DFT results

ordered Mg₀.₅Cd₀.₅Te₀.₅Se₀.₅ [I2₁2₁2₁] by r2SCAN+rVV10 => electron mass (along c) 0.18 m_e, electron mass (along a) 0.19 m_e, electron mass (along b) 0.19 m_e